According to r2SCAN+rVV10//rev-vdW-DF2, SiH3N(CH3)2 adsorbed at 2.9 PF3 nm⁻² precoverage on the Ni-terminated δ-Ni2Si(100) surface (axes b<a<c) (A = 1.05 nm²) (remark: the same calculation in rev-vdW-DF2 missed its lab check on clean surfaces; the layer rearranges into a higher form than its reference, and a lower one may exist; an adsorbed state may be short-lived; it may split as it lands) has a binding energy to the surface (negative if bound) of -2.19 eV and a change in adsorption energy relative to the clean surface (positive = weaker binding) of 0.37 eV.
At the LC-ωPBE-D3(BJ)/SMD//B3LYP-D4 level, the aqueous oxidation of the Si-Si bond of SiF3-SiH3 (a cluster model of silicon) by ClO⁻ (3 further explicit waters, etchant at 1 mol/L, multistep oxidation) (remark: this method missed its lab check; the change with temperature is unreliable; only the oxidant's O transfer was searched, and its Cl transfer may be much faster) shows a base-10 logarithm of the per-bond Eyring rate in s⁻¹ at 80 °C and an etchant concentration of 1 mol L⁻¹ of 3.1.
According to LAK on r2SCAN geometries, an In atom (with a share of the trapped electrons; neighbours O at 2.07, 2.17, 2.21 and 2.59 Å; nearest metal In at 2.76 Å; 4.67 Å from the defect) at interstitial H (charge -1; as a hydroxyl; nearest metals Ga at 2.5 Å, In at 2.5 Å, In at 2.9 Å, In at 2.9 Å and Ga at 2.9 Å) in amorphous In-Ga-O with In:Ga = 2:1 (remark: such values missed their lab check, which had only other elements; a learned potential made the glass; metals trap two of the electrons, and in HSE06 such forms are almost never as stable as charge +1; includes a lasting rearrangement of the glass) has a ¹¹⁵In quadrupolar coupling constant C_Q of -378 MHz and a quadrupolar asymmetry of 0.58.
At the harmonic transition-state theory on r2SCAN+rVV10//rev-vdW-DF2 level, the surface reaction of adsorbed SiH4 with adsorbed Cl, giving adsorbed SiH3 and HCl, on Si-terminated tetragonal MoSi2(112) carrying 8.1 pre-adsorbed Cl per nm² (A = 1.24 nm²) (remark: the same calculation in rev-vdW-DF2 missed its lab check on clean surfaces' barriers; the surface itself rearranges; the layer has a lower arrangement that the search missed; the barrier may be too high, as the path starts above the reactants' lowest state; the layer rearranges into a higher form than its reference, and a lower one may exist; may include a further rebuilding of the surface) shows a lg(kf/s⁻¹) at 200 °C, site-normalised, unit coverages of -9.9, a lg(kf/s⁻¹) at 300 °C, site-normalised, unit coverages of -6.1 and a lg(kf/s⁻¹) at 400 °C, site-normalised, unit coverages of -3.5.
At the PBEsol ΔSCF on r2SCAN geometries level, the S_P–H_i pair in GaP (gallium monophosphide) (charge 0, atom: P with 4 Ga at 2.33 to 2.37 Å, 2.8 Å from the defect) (remark: such values missed their lab check, which had only other elements; one k-point can split like atoms by about 0.3 eV) shows a ΔBE(P 2p) vs. defect-free bulk of -0.13 eV.
At the r2SCAN level, wurtzite AlN co-doped with Ca (16.7% of cation sites) and Hf (16.7% of cation sites) (film orientation (0001), biaxial strain -3%, one Al32Ca8Hf8N48 SQS, switching path: uniform, via layered hexagonal) (remark: not checked against measurements) shows an energy of the switched state relative to the initial state, with the dopant sites unchanged of -13.9 meV per formula unit and a ½ΔP on switching, c-axis component of 128.9 μC/cm2.
At the RPBE level, Pb_Au at the Σ7 (321)[-111] STGB in fcc Au (1 Pb atom per 0.32 nm² of GB, loaded normal to the GB at 0 K, lateral dimensions fixed, 44-site bicrystal, minimum width 5.1 Å, GB spacing 12 Å, strain relative to the clean bicrystal length, tension positive) shows a tensile stress at 0% strain of -3.3 GPa, a tensile stress at 3% strain of 0.9 GPa, a tensile stress at 6% strain of 3.5 GPa, a tensile stress at 9% strain of 4.8 GPa, a tensile stress at 12% strain of 5.1 GPa and a tensile stress at 12.75% strain of 4.6 GPa.
According to rev-vdW-DF2, C2H5 adsorbed on a (110) molybdenum surface already carrying 2.3 ethylcyclopentadienyl ligands per square nanometer (A = 1.75 nm²) has a shortest C-Mo distance (adsorbate C, surface Mo) of 2.26 Å, a shortest H-Mo distance (adsorbate H, surface Mo) of 2.12 Å, a longest C–H bond in the adsorbed species of 1.15 Å and an adsorbate C–C bond length of 1.52 Å.
According to ωB97M-V//ωB97X-D3(BJ), gaseous WCl5(thf)⁻ (anion of: pentachloro(tetrahydrofuran)tungsten) has a ground state multiplicity M of 3.
According to r2SCAN, fcc Ir Σ7 (321)[-111] symmetrical tilt boundary containing Al (solute swapped for an Ir atom 2.0 Å from the plane of the boundary, one per 0.83 nm² of boundary area) (remark: this method missed its lab check) has a ΔE_seg (bulk Ir substitutional reference, negative = exothermic segregation) of 0.02 eV.
At the r2SCAN-D4/SMD//B3LYP-D4 with no outer waters level, the aqueous conversion of [La(H2PO4)2(H2O)7]⁺ (tricapped trigonal prismatic, singlet, ligand bound by 2 phosphoryl O, protonated at phosphoryl O ×4) to [La(H2PO4)2(H2O)5]⁺ (dodecahedral, singlet, ligand bound by 3 phosphoryl O, protonated at phosphoryl O ×4) (balanced by liquid water; ligand, in any protonation state: phosphate) (remark: not checked against measurements) shows a standard ΔG at 25 °C of -2.4 kJ mol⁻¹.
According to HSE06-D3(BJ)//r2SCAN+rVV10, the reaction Si-H* + InEt3 → Si-InEt2* + C2H6 (ligand exchange on a hydrogen-ended surface) on H-terminated Si(100)-(2×1) with one H per dimer atom (simulation cell of area 1.18 nm²) (remark: its k-points omit Γ, so the gap may be too wide) has a theoretical energy gap of the unreacted thin slab including surface states of 2.12 eV, a highest occupied level of the slab relative to the vacuum level before the reaction of -5.50 eV, a slab LUMO energy relative to vacuum before the reaction step of -3.38 eV, a theoretical HOMO–LUMO gap of the thin slab at the TS (including surface states) of 2.07 eV, a theoretical energy gap of the reacted thin slab including surface states once any gaseous product has left of 2.12 eV and a vacuum-aligned highest occupied eigenvalue of the slab in the final state without any gas-phase product of -5.23 eV.
According to transition-state theory with Eckart tunneling on PW6B95-D3(BJ)//ωB97X-D3(BJ), the gas-phase protolysis Rh(C2H4)2(acac) + PH3 → Rh(C2H4)2(PH2) + Hacac (Hacac: acetylacetone (enol), acac: acetylacetonate) (remark: the same calculation in ωB97M-V missed its lab check on rates) has a base-10 logarithm of the limiting high-pressure rate constant k∞ in cm³ molecule⁻¹ s⁻¹ at 100 °C of -24.3, a base-10 logarithm of the limiting high-pressure rate constant k∞ in cm³ molecule⁻¹ s⁻¹ at 200 °C of -21.9, a base-10 logarithm of the limiting high-pressure rate constant k∞ in cm³ molecule⁻¹ s⁻¹ at 300 °C of -20.3 and a base-10 logarithm of the limiting high-pressure rate constant k∞ in cm³ molecule⁻¹ s⁻¹ at 400 °C of -19.2.
At the PBEsol ΔSCF on r2SCAN+rVV10 geometries level, an N atom (bonded to 2 C and Ta; N-C 1.45 Å, N-Ta 1.98 Å) of intact adsorbed Ta(NMe2)5 on clean C54 TiSi2(001) surface (adsorbed at an areal density of 0.64/nm²) (remark: its lab check passed, but had no case like this; the thin slab distorts; the surface is metastable, as it has a lower form; at best metastable, as a reacted form is lower; the hole is probably overscreened in this small cell; a charge-transfer final state, so the main line may lie higher) shows an EB(N 1s) (EF = 0, calibrated to one experimental line) of 399.49 eV.
According to HSE06, Mg_i in tetragonal ZrSiO4 (zirconium(IV) silicate) (space group I41/amd) (remark: the carriers may be the host's own; a lower state may be missing; a further charge may be stable; this method missed its lab check) has a highest stable charge state of 2 e and a lowest value of q among the stable charge states of 0.00 e.
At the r2SCAN on HSE06 geometries level, the F_O–F_O pair in quartz-type germanium(IV) oxide (charge -1, spin 1/2, about C1 symmetry, nucleus: F with 1 Ge at 1.73 Å, part of the defect, 2.58 Å from the atom with the most spin) (remark: this charge is never the stable one; in a test radical the isotropic part was over 25% off the all-electron value) shows a ¹⁹F isotropic hfc constant of 371 MHz and an axial component b of the fluorine-19 hyperfine interaction (A∥ = a_iso + 2b) of 32.8 MHz.
At the LAK on r2SCAN geometries level, a Zn atom (bonded to 3 O; to 5 O without the defect; 2.73 Å from the defect) at an O vacancy holding one H (charge -1; as H on metal; the missing O was bonded to 2 In, 1 Ga and 1 Zn; nearest metals In at 1.7 Å, Ga at 2.0 Å, In at 2.4 Å, Zn at 2.7 Å and Zn at 3.4 Å) in reduced-density amorphous InGaZnO4 (ρ = 4.75 g cm⁻³) (remark: such values missed their lab check; a learned potential made the glass; it may ionize in a larger cell; metals trap two of the electrons, and in HSE06 such forms are almost never as stable as charge +1; the sign means little, as η is near 1) shows a zinc-67 quadrupolar coupling C_Q of -44.8 MHz.
According to r2SCAN+rVV10, an antiparallel bilayer of boron phosphide in Ab Ba stacking (sites labeled bottom to top, uppercase for anions and lowercase for cations) (remark: not checked against measurements) has a vacuum-aligned VBM (upper-side vacuum as zero, at 0.94 of the Γ-to-K path) of -5.299 eV, a layer 1 character of the valence-band maximum (bottom layer = 1) of 50 %, a layer 2 character of the valence-band maximum (bottom layer = 1) of 50 %, a conduction band minimum relative to the vacuum above (at 0.88 of the way from M to K) of -4.225 eV, a fraction of the CBM state localized on layer 1 from the bottom of 50 % and a fraction of the CBM state localized on layer 2 from the bottom of 50 %.
According to r2SCAN on HSE06 geometries, Ru_Ti in tetragonal strontium titanium trioxide (charge +2, spin 1, about C1 symmetry, nucleus: Sr with 12 O at 2.65 to 2.86 Å, 3.4 Å from the atom with the most spin) (remark: some of the distortion may be the host's own) has a ⁸⁷Sr quadrupole coupling e²Qq/h of 10.2 MHz and a Voronoi spin population of the atom of 0.002 electrons.
At the r2SCAN with semicore states level, a Ga atom (bonded to 4 O at 1.85 to 1.88 Å) (the higher in coupling of 2 such) in amorphous In-Ga-O with In:Ga = 1:2 (non-defective cell, melt-quench realization 3) (remark: such values missed their lab check; a learned potential made the glass) shows a ⁷¹Ga quadrupole coupling C_Q (eQV_zz/h) of 18.4 MHz.
At the ωB97M-V//ωB97X-D3(BJ) level, the gas-phase ion-pair formation e⁻ + SeH(NEt2) → Se(NEt2)⁺ + H⁻ + e⁻ (remark: not checked against measurements) shows a thermodynamic threshold (T = 0 K) of 9.45 eV.
At the HSE06 ΔSCF level, an O atom (bonded to 3 Al at 1.73 to 1.82 Å; 3.3 Å from the defect's centre; 4.1 Å into the amorphous Al2O3 from the interface) at an O vacancy with 2 N in place of 2 O beside it (charge +5; spin moment 1 μB; 0.9 Å into the amorphous Al2O3 from the interface) in a stack of amorphous InGaZn4O7 capped with amorphous Al2O3 (remark: atoms' shifts narrowly missed their lab check; one small model of the interface; the mean of any spin-split line; includes a wider rearrangement of the stack; atoms move off their sites) shows an O 1s core-level shift relative to the same atom in the defect-free structure of 2.61 eV.
At the HSE06-D3(BJ)//r2SCAN+rVV10 level, the etch step (*Ge)2(*GeCl)GeCl + Cl2(g) → (*Ge)(*GeCl)GeCl2 + *GeCl (Cl2 breaking the Ge-Ge back bond) on Ge(100)-(2×1):Cl with one Cl on each dimer atom (cell area 1.28 nm²) (remark: r2SCAN+rVV10 missed its lab check on barriers; a lower path may exist; its electronic state is in doubt) shows an intrinsic activation energy (relative to the adsorbed reactant) of 1.65 eV, a transition state energy with respect to the separated reactants of 1.45 eV, a reverse barrier of 2.85 eV and an overall energy barrier (largest energy rise from any state to any later state) of 1.65 eV.
At the r2SCAN+rVV10 level, the reaction O-Si(NMe2)3* + NH3 → O-Si(NH2)(NMe2)2* + HNMe2 (co-reactant's ligand exchange; following O-H* + Si(NMe2)4 → O-Si(NMe2)3* + HNMe2; the grafted Si is bonded to one O of the surface) on α-cristobalite SiO2(101) with 4.9 single silanols per nm² (1.63 nm² cell) shows a lower limit on νi of the TS imaginary mode of 215 1/cm.